First-principles data

Within DFT (r2SCAN), an O atom (bonded to 3 In; 2.88 Å from the defect) at interstitial H (charge +1; as a hydroxyl; nearest metals In at 2.5 Å, In at 2.6 Å, In at 2.7 Å, In at 2.8 Å and Zn at 2.9 Å) in amorphous indium-zinc oxide (5:1 In:Zn) (remark: not checked against measurements; a learned potential made the glass; without the cell's charged background, about 0.2 eV higher per unit of positive charge; with the core hole its sign may differ) is found to have an initial-state O 1s core-level shift (CLS) from the mean O binding energy in the defect-free film of -0.06 eV and an O 1s BE shift (initial state only, same atom, defective minus pristine) of -0.23 eV. Within DFT (r2SCAN), an O atom (bonded to 3 Ga; to 1 In and 2 Ga without the defect; 3.42 Å from the defect) at interstitial H (charge +1; as a hydroxyl; nearest metals Ga at 2.4 Å, In at 2.6 Å, Ga at 2.8 Å, Ga at 2.9 Å and In at 3.0 Å) in amorphous indium-gallium oxide (2:1 In:Ga) (remark: not checked against measurements; a learned potential made the glass; without the cell's charged background, about 0.2 eV higher per unit of positive charge; with the core hole its sign may differ) is found to have an initial-state O 1s core-level shift (CLS) from the mean O binding energy in the defect-free film of 0.52 eV and an O 1s BE shift (initial state only, same atom, defective minus pristine) of 0.79 eV. Within DFT (r2SCAN), an O atom (bonded to 4 In; 2.56 Å from the defect) at interstitial H (charge -1; as H on metal; nearest metals In at 2.0 Å, In at 2.1 Å, In at 2.4 Å, In at 2.8 Å and In at 3.3 Å) in am-In<sub>2</sub>O<sub>3</sub> (remark: not checked against measurements; a learned potential made the glass; usually not the lowest form at this charge; without the cell's charged background, about 0.2 eV higher per unit of positive charge; with the core hole its sign may differ) is found to have an initial-state O 1s core-level shift (CLS) from the mean O binding energy in the defect-free film of -0.03 eV and an O 1s BE shift (initial state only, same atom, defective minus pristine) of -0.25 eV. Within DFT (r2SCAN), an O atom (neighbours Ga at 1.87 Å (which has 4 O), Zn at 1.94 Å (4 O), In at 2.13 Å (5 O); 2.86 Å from the defect) at an O vacancy (charge +2; the missing O was bonded to 1 In and 2 Zn; nearest metals Zn at 1.9 Å, Zn at 2.2 Å, Zn at 2.6 Å, In at 3.0 Å and In at 3.4 Å) in amorphous mixed oxide of indium, gallium and zinc in the atomic proportions 1:1:4 (remark: not checked against measurements; a learned potential made the glass; without the cell's charged background, about 0.2 eV higher per unit of positive charge; with the core hole its sign may differ) is found to have an initial-state O 1s core-level shift (CLS) from the mean O binding energy in the defect-free film of -0.21 eV and an O 1s BE shift (initial state only, same atom, defective minus pristine) of -0.68 eV. Within DFT (r2SCAN), an O atom (bonded to 3 Ga; 3.14 Å from the defect) at an O vacancy with two H 2.7 and 4.2 Å away (charge +2; as one H on metal and a hydroxyl; the missing O was bonded to 3 Ga; the metals nearest to the vacant site are Ga at 2.0 Å, Ga at 2.1 Å, Ga at 2.4 Å, Ga at 2.8 Å and Ga at 3.4 Å) in amorphous gallium-zinc oxide (5:1 Ga:Zn) (remark: not checked against measurements; a learned potential made the glass; without the cell's charged background, about 0.2 eV higher per unit of positive charge; with the core hole its sign may differ) is found to have an initial-state O 1s core-level shift (CLS) from the mean O binding energy in the defect-free film of -0.17 eV and an O 1s BE shift (initial state only, same atom, defective minus pristine) of 0.35 eV. Within DFT (r2SCAN), an O atom (bonded to 2 Ga and 1 Zn; 3.68 Å from the defect) at an O vacancy (charge +2; the missing O was bonded to 3 Ga; nearest metals Ga at 2.1 Å, Ga at 2.1 Å, Ga at 2.6 Å, Ga at 2.8 Å and Zn at 2.9 Å) in amorphous gallium-zinc oxide (2:1 Ga:Zn) (remark: not checked against measurements; a learned potential made the glass; without the cell's charged background, about 0.2 eV higher per unit of positive charge; with the core hole its sign may differ) is found to have an initial-state O 1s core-level shift (CLS) from the mean O binding energy in the defect-free film of -0.16 eV and an O 1s BE shift (initial state only, same atom, defective minus pristine) of -0.20 eV. An O atom (bonded to 4 Zn; 2.91 Å from the defect) at an O vacancy holding two H (charge +2; as one H on metal and a hydroxyl; the missing O was bonded to 1 In, 1 Ga and 2 Zn; nearest metals Zn at 2.0 Å, Zn at 2.0 Å, In at 2.2 Å, Ga at 2.4 Å and Zn at 3.4 Å) in amorphous In-Ga-Zn oxide (In:Ga:Zn = 1:1:2) was studied in DFT (r2SCAN) (remark: not checked against measurements; a learned potential made the glass; without the cell's charged background, about 0.2 eV higher per unit of positive charge; with the core hole its sign may differ), where its initial-state O 1s core-level shift (CLS) from the mean O binding energy in the defect-free film equals -0.26 eV and its O 1s BE shift (initial state only, same atom, defective minus pristine) equals 0.12 eV. Within DFT (r2SCAN), an O atom (bonded to 3 In and 1 Zn; to 4 In without the defect; 3.22 Å from the defect) at an O vacancy (charge +2; the missing O was bonded to 1 In and 2 Zn; nearest metals Zn at 2.0 Å, In at 2.2 Å, Zn at 2.4 Å, Ga at 2.7 Å and Ga at 2.7 Å) in am-InGaZnO<sub>4</sub> (remark: not checked against measurements; a learned potential made the glass; without the cell's charged background, about 0.2 eV higher per unit of positive charge; with the core hole its sign may differ) is found to have an initial-state O 1s core-level shift (CLS) from the mean O binding energy in the defect-free film of 0.25 eV and an O 1s BE shift (initial state only, same atom, defective minus pristine) of 0.25 eV. Within DFT (r2SCAN), an O atom (bonded to 1 In, 2 Ga and 1 Zn; to 2 Ga and 1 Zn without the defect; 2.39 Å from the defect) at an O vacancy with one H 2.6 Å away (charge -1; as H on metal; the missing O was bonded to 1 In and 2 Ga; the metals nearest to the vacant site are Ga at 1.4 Å, In at 1.9 Å, Ga at 2.1 Å, Zn at 3.1 Å and Ga at 3.4 Å) in amorphous mixed oxide of indium, gallium and zinc in the atomic proportions 1:4:1 (remark: not checked against measurements; a learned potential made the glass; metals trap two of the electrons, and in HSE06 such forms are almost never as stable as charge +1; without the cell's charged background, about 0.2 eV higher per unit of positive charge; with the core hole its sign may differ) is found to have an initial-state O 1s core-level shift (CLS) from the mean O binding energy in the defect-free film of -0.01 eV and an O 1s BE shift (initial state only, same atom, defective minus pristine) of 0.01 eV. Within DFT (r2SCAN), an O atom (bonded to 1 In and 3 Zn; to 1 In and 2 Zn without the defect; 2.70 Å from the defect) at interstitial H (charge -1; as a hydroxyl; nearest metals Ga at 2.3 Å, Zn at 2.4 Å, Zn at 2.7 Å, In at 2.8 Å and Ga at 2.8 Å) in amorphous mixed oxide of indium, gallium and zinc in the atomic proportions 1:3:2 (remark: not checked against measurements; a learned potential made the glass; metals trap two of the electrons, and in HSE06 such forms are almost never as stable as charge +1; includes a lasting rearrangement of the glass; without the cell's charged background, about 0.2 eV higher per unit of positive charge; with the core hole its sign may differ) is found to have an initial-state O 1s core-level shift (CLS) from the mean O binding energy in the defect-free film of 0.02 eV and an O 1s BE shift (initial state only, same atom, defective minus pristine) of 0.41 eV. An O atom (bonded to 3 In and 1 Ga; 2.79 Å from the defect) at an O vacancy holding one H (charge +1; as H on metal; the missing O was bonded to 3 In and 1 Ga; nearest metals In at 2.0 Å, In at 2.4 Å, Ga at 2.5 Å, In at 2.6 Å and In at 2.8 Å) in amorphous indium-gallium oxide (3:1 In:Ga) was studied in DFT (r2SCAN) (remark: not checked against measurements; a learned potential made the glass; includes a lasting rearrangement of the glass; without the cell's charged background, about 0.2 eV higher per unit of positive charge; with the core hole its sign may differ), where its initial-state O 1s core-level shift (CLS) from the mean O binding energy in the defect-free film equals 0.64 eV and its O 1s BE shift (initial state only, same atom, defective minus pristine) equals 0.18 eV. Within DFT (r2SCAN), an O atom (bonded to 2 In and 2 Zn; 3.37 Å from the defect) at an O vacancy (charge 0; the missing O was bonded to 3 In; nearest metals In at 1.9 Å, In at 1.9 Å, In at 2.3 Å, Zn at 3.5 Å and Zn at 3.5 Å) in amorphous In-Ga-Zn oxide (In:Ga:Zn = 3:1:2) (remark: not checked against measurements; a learned potential made the glass; with the core hole its sign may differ) is found to have an initial-state O 1s core-level shift (CLS) from the mean O binding energy in the defect-free film of 0.28 eV and an O 1s BE shift (initial state only, same atom, defective minus pristine) of -0.07 eV. An O atom (bonded to 2 Ga and 2 Zn; 3.50 Å from the defect) at an O vacancy (charge +2; the missing O was bonded to 2 Ga and 1 Zn; nearest metals Ga at 2.5 Å, Zn at 2.7 Å, Ga at 2.7 Å, Ga at 2.9 Å and Ga at 3.1 Å) in amorphous mixed oxide of indium, gallium and zinc in the atomic proportions 1:2:1 was studied in DFT (r2SCAN) (remark: not checked against measurements; a learned potential made the glass; without the cell's charged background, about 0.2 eV higher per unit of positive charge; with the core hole its sign may differ), where its initial-state O 1s core-level shift (CLS) from the mean O binding energy in the defect-free film equals 1.05 eV and its O 1s BE shift (initial state only, same atom, defective minus pristine) equals 0.24 eV. Within DFT (r2SCAN), an O atom (bonded to 3 Ga; 3.33 Å from the defect) at an O vacancy with one H 2.3 Å away (charge -1; as H on metal; the missing O was bonded to 3 Ga; the metals nearest to the vacant site are Ga at 1.0 Å, Ga at 1.7 Å, Ga at 3.0 Å, Ga at 3.5 Å and Ga at 3.6 Å) in amorphous Ga2O3 (remark: not checked against measurements; a learned potential made the glass; metals trap two of the electrons; includes a lasting rearrangement of the glass; without the cell's charged background, about 0.2 eV higher per unit of positive charge; with the core hole its sign may differ) is found to have an initial-state O 1s core-level shift (CLS) from the mean O binding energy in the defect-free film of 0.40 eV and an O 1s BE shift (initial state only, same atom, defective minus pristine) of -0.20 eV. Within DFT (r2SCAN), an O atom (bonded to 4 In; 3.37 Å from the defect) at interstitial H (charge -1; as a hydroxyl; nearest metals In at 2.6 Å, Zn at 2.6 Å, In at 2.6 Å, In at 2.9 Å and Zn at 2.9 Å) in amorphous indium-zinc oxide (1:1 In:Zn) (remark: not checked against measurements; a learned potential made the glass; metals trap two of the electrons, and in HSE06 such forms are almost never as stable as charge +1; includes a lasting rearrangement of the glass; without the cell's charged background, about 0.2 eV higher per unit of positive charge; with the core hole its sign may differ) is found to have an initial-state O 1s core-level shift (CLS) from the mean O binding energy in the defect-free film of -0.18 eV and an O 1s BE shift (initial state only, same atom, defective minus pristine) of -0.06 eV. An O atom (bonded to 1 In, 1 Ga and 2 Zn; 3.19 Å from the defect) at an O vacancy holding one H (charge +1; as H on metal; the missing O was bonded to 2 In and 1 Ga; nearest metals In at 2.1 Å, In at 2.3 Å, Ga at 2.7 Å, Zn at 3.0 Å and Ga at 3.2 Å) in amorphous In-Ga-Zn oxide (In:Ga:Zn = 2:1:3) was studied in DFT (r2SCAN) (remark: not checked against measurements; a learned potential made the glass; includes a lasting rearrangement of the glass; without the cell's charged background, about 0.2 eV higher per unit of positive charge; with the core hole its sign may differ), where its initial-state O 1s core-level shift (CLS) from the mean O binding energy in the defect-free film equals 0.19 eV and its O 1s BE shift (initial state only, same atom, defective minus pristine) equals 0.11 eV. An O atom (bonded to 4 Ga; 2.27 Å from the defect) at an O vacancy (charge +2; the missing O was bonded to 1 In and 2 Ga; nearest metals Ga at 2.3 Å, Ga at 2.4 Å, In at 2.6 Å, Zn at 2.8 Å and Ga at 3.1 Å) in amorphous mixed oxide of indium, gallium and zinc in the atomic proportions 2:3:1 was studied in DFT (r2SCAN) (remark: not checked against measurements; a learned potential made the glass; includes a lasting rearrangement of the glass; without the cell's charged background, about 0.2 eV higher per unit of positive charge; with the core hole its sign may differ), where its initial-state O 1s core-level shift (CLS) from the mean O binding energy in the defect-free film equals 0.49 eV and its O 1s BE shift (initial state only, same atom, defective minus pristine) equals 0.34 eV. Within DFT (r2SCAN), an O atom (bonded to 2 In and 2 Ga; 2.80 Å from the defect) at interstitial H (charge +1; as a hydroxyl; nearest metals Ga at 2.5 Å, In at 2.6 Å, Ga at 2.6 Å, Ga at 2.7 Å and In at 2.8 Å) in amorphous In-Ga oxide (In:Ga = 1:5) (remark: not checked against measurements; a learned potential made the glass; without the cell's charged background, about 0.2 eV higher per unit of positive charge; with the core hole its sign may differ) is found to have an initial-state O 1s core-level shift (CLS) from the mean O binding energy in the defect-free film of 1.08 eV and an O 1s BE shift (initial state only, same atom, defective minus pristine) of 0.20 eV. Within DFT (r2SCAN), an O atom (bonded to 2 In and 2 Zn; 3.31 Å from the defect) at an O vacancy (charge 0; the missing O was bonded to 2 In and 1 Zn; nearest metals In at 1.6 Å, Zn at 1.6 Å, In at 2.1 Å, Zn at 2.9 Å and Zn at 3.2 Å) in amorphous indium-zinc oxide (1:2 In:Zn) (remark: not checked against measurements; a learned potential made the glass; with the core hole its sign may differ) is found to have an initial-state O 1s core-level shift (CLS) from the mean O binding energy in the defect-free film of 0.14 eV and an O 1s BE shift (initial state only, same atom, defective minus pristine) of 0.03 eV. Within DFT (r2SCAN), an O atom (bonded to 3 Zn; 3.55 Å from the defect) at interstitial H (charge -1; as a hydroxyl; nearest metals Ga at 2.3 Å, Zn at 2.3 Å, Zn at 2.6 Å, Zn at 2.7 Å and Zn at 2.8 Å) in amorphous In-Ga-Zn oxide (In:Ga:Zn = 1:3:6) (remark: not checked against measurements; a learned potential made the glass; metals trap two of the electrons, and in HSE06 such forms are almost never as stable as charge +1; without the cell's charged background, about 0.2 eV higher per unit of positive charge; with the core hole its sign may differ) is found to have an initial-state O 1s core-level shift (CLS) from the mean O binding energy in the defect-free film of -0.61 eV and an O 1s BE shift (initial state only, same atom, defective minus pristine) of -0.45 eV. An O atom (bonded to 4 In; to 3 In and 1 Zn without the defect; 3.12 Å from the defect) at interstitial H (charge -1; as H on metal; nearest metals Zn at 1.7 Å, In at 1.9 Å, In at 2.7 Å, In at 3.1 Å and In at 3.2 Å) in amorphous In-Zn oxide (In:Zn = 2:1) was studied in DFT (r2SCAN) (remark: not checked against measurements; a learned potential made the glass; usually not the lowest form at this charge; without the cell's charged background, about 0.2 eV higher per unit of positive charge; with the core hole its sign may differ), where its initial-state O 1s core-level shift (CLS) from the mean O binding energy in the defect-free film equals -0.16 eV and its O 1s BE shift (initial state only, same atom, defective minus pristine) equals -0.16 eV. An O atom (neighbours Zn at 1.81 Å (which has 3 O), Ga at 1.86 Å (4 O), Zn at 1.99 Å (4 O); 2.44 Å from the defect) at an O vacancy (charge +2; the missing O was bonded to 1 Ga and 3 Zn; nearest metals Ga at 2.1 Å, Zn at 2.4 Å, Zn at 2.4 Å, Zn at 2.6 Å and Zn at 3.3 Å) in amorphous gallium-zinc oxide (1:2 Ga:Zn) was studied in DFT (r2SCAN) (remark: not checked against measurements; a learned potential made the glass; includes a lasting rearrangement of the glass; without the cell's charged background, about 0.2 eV higher per unit of positive charge; with the core hole its sign may differ), where its initial-state O 1s core-level shift (CLS) from the mean O binding energy in the defect-free film equals -0.46 eV and its O 1s BE shift (initial state only, same atom, defective minus pristine) equals -0.64 eV. An O atom (bonded to 4 Zn; 3.02 Å from the defect) at interstitial H (charge +1; as a hydroxyl; nearest metals Zn at 2.3 Å, Zn at 2.4 Å, Zn at 2.6 Å, Zn at 2.7 Å and Zn at 2.8 Å) in amorphous indium-zinc oxide (1:5 In:Zn) was studied in DFT (r2SCAN) (remark: not checked against measurements; a learned potential made the glass; includes a lasting rearrangement of the glass; without the cell's charged background, about 0.2 eV higher per unit of positive charge; with the core hole its sign may differ), where its initial-state O 1s core-level shift (CLS) from the mean O binding energy in the defect-free film equals 0.14 eV and its O 1s BE shift (initial state only, same atom, defective minus pristine) equals 0.06 eV. An O atom (bonded to 4 In; 3.70 Å from the defect) at an O vacancy (charge 0; the missing O was bonded to 4 In; nearest metals In at 1.9 Å, In at 2.2 Å, In at 2.3 Å, In at 2.7 Å and In at 3.9 Å) in amorphous mixed oxide of indium, gallium and zinc in the atomic proportions 4:1:1 was studied in DFT (r2SCAN) (remark: not checked against measurements; a learned potential made the glass; with the core hole its sign may differ), where its initial-state O 1s core-level shift (CLS) from the mean O binding energy in the defect-free film equals 0.00 eV and its O 1s BE shift (initial state only, same atom, defective minus pristine) equals -0.16 eV. An O atom (bonded to 2 In, 1 Ga and 1 Zn; 3.03 Å from the defect) at an O vacancy holding one H (charge -1; as H on metal; the missing O was bonded to 3 In and 1 Ga; nearest metals In at 1.8 Å, Ga at 1.9 Å, In at 2.4 Å, In at 2.8 Å and In at 3.4 Å) in amorphous mixed oxide of indium, gallium and zinc in the atomic proportions 10:1:1 was studied in DFT (r2SCAN) (remark: not checked against measurements; a learned potential made the glass; it may ionize in a larger cell; metals trap two of the electrons, and in HSE06 such forms are almost never as stable as charge +1; without the cell's charged background, about 0.2 eV higher per unit of positive charge; with the core hole its sign may differ), where its initial-state O 1s core-level shift (CLS) from the mean O binding energy in the defect-free film equals 0.50 eV and its O 1s BE shift (initial state only, same atom, defective minus pristine) equals -0.17 eV. Within DFT (r2SCAN), an O atom (bonded to 1 In, 1 Ga and 1 Zn; 3.53 Å from the defect) at interstitial H (charge +1; as a hydroxyl; nearest metals Ga at 2.4 Å, In at 2.6 Å, Ga at 2.6 Å, In at 2.9 Å and In at 2.9 Å) in amorphous mixed oxide of indium, gallium and zinc in the atomic proportions 3:1:1 (remark: not checked against measurements; a learned potential made the glass; without the cell's charged background, about 0.2 eV higher per unit of positive charge; with the core hole its sign may differ) is found to have an initial-state O 1s core-level shift (CLS) from the mean O binding energy in the defect-free film of -0.69 eV and an O 1s BE shift (initial state only, same atom, defective minus pristine) of 0.28 eV. An O atom (bonded to 1 In and 3 Zn; 3.16 Å from the defect) at an O vacancy holding two H (charge 0; as one H on metal and a hydroxyl; the missing O was bonded to 2 In and 1 Ga; nearest metals Ga at 1.9 Å, In at 2.3 Å, In at 2.5 Å, Zn at 3.2 Å and Zn at 3.8 Å) in amorphous mixed oxide of indium, gallium and zinc in the atomic proportions 5:1:6 was studied in DFT (r2SCAN) (remark: not checked against measurements; a learned potential made the glass; it may ionize in a larger cell; with the core hole its sign may differ), where its initial-state O 1s core-level shift (CLS) from the mean O binding energy in the defect-free film equals 0.35 eV and its O 1s BE shift (initial state only, same atom, defective minus pristine) equals 0.13 eV. Within DFT (r2SCAN), an O atom (bonded to 3 In and 1 Ga; 3.47 Å from the defect) at an O vacancy with one H 4.3 Å away (charge -1; as H on metal; the missing O was bonded to 1 In and 2 Ga; the metals nearest to the vacant site are Ga at 1.6 Å, Ga at 1.7 Å, In at 1.8 Å, Ga at 2.7 Å and Ga at 4.2 Å) in amorphous indium-gallium oxide (1:1 In:Ga) (remark: not checked against measurements; a learned potential made the glass; metals trap two of the electrons, and in HSE06 such forms are almost never as stable as charge +1; without the cell's charged background, about 0.2 eV higher per unit of positive charge; with the core hole its sign may differ) is found to have an initial-state O 1s core-level shift (CLS) from the mean O binding energy in the defect-free film of 0.14 eV and an O 1s BE shift (initial state only, same atom, defective minus pristine) of -0.11 eV. An O atom (neighbours Ga at 1.81 Å (which has 4 O), Ga at 1.88 Å (5 O), In at 2.14 Å (6 O)) in amorphous indium-gallium oxide (1:2 In:Ga) (quenched, defect-free, sample ID 6) was studied in DFT (r2SCAN) (remark: not checked against measurements; a learned potential made the glass), where its initial-state O 1s core-level shift (CLS) from the mean O binding energy in the defect-free film equals -0.36 eV. Within DFT (r2SCAN), an O atom (bonded to 3 Ga; 3.64 Å from the defect) at interstitial H (charge -1; as H on metal; nearest metals Zn at 1.7 Å, Ga at 1.8 Å, Zn at 3.1 Å, Zn at 3.2 Å and Ga at 3.2 Å) in amorphous gallium-zinc oxide (1:1 Ga:Zn) (remark: not checked against measurements; a learned potential made the glass; usually not the lowest form at this charge; without the cell's charged background, about 0.2 eV higher per unit of positive charge; with the core hole its sign may differ) is found to have an initial-state O 1s core-level shift (CLS) from the mean O binding energy in the defect-free film of -0.03 eV and an O 1s BE shift (initial state only, same atom, defective minus pristine) of -0.07 eV. An O atom (bonded to 3 In and 1 Ga; 2.83 Å from the defect) at an O vacancy holding one H (charge +1; as H on metal; the missing O was bonded to 2 In and 1 Ga; nearest metals Ga at 1.8 Å, In at 2.2 Å, In at 2.3 Å, In at 3.6 Å and Ga at 3.7 Å) in amorphous mixed oxide of indium, gallium and zinc in the atomic proportions 3:2:1 was studied in DFT (r2SCAN) (remark: not checked against measurements; a learned potential made the glass; without the cell's charged background, about 0.2 eV higher per unit of positive charge; with the core hole its sign may differ), where its initial-state O 1s core-level shift (CLS) from the mean O binding energy in the defect-free film equals 0.97 eV and its O 1s BE shift (initial state only, same atom, defective minus pristine) equals 0.34 eV. An O atom (bonded to 1 Ga and 2 Zn; 2.75 Å from the defect) at an O vacancy (charge +2; the missing O was bonded to 4 Zn; nearest metals Zn at 2.3 Å, Zn at 2.4 Å, Zn at 2.6 Å, Zn at 3.3 Å and Zn at 3.4 Å) in amorphous gallium-zinc oxide (1:5 Ga:Zn) was studied in DFT (r2SCAN) (remark: not checked against measurements; a learned potential made the glass; without the cell's charged background, about 0.2 eV higher per unit of positive charge; with the core hole its sign may differ), where its initial-state O 1s core-level shift (CLS) from the mean O binding energy in the defect-free film equals -0.12 eV and its O 1s BE shift (initial state only, same atom, defective minus pristine) equals 0.22 eV.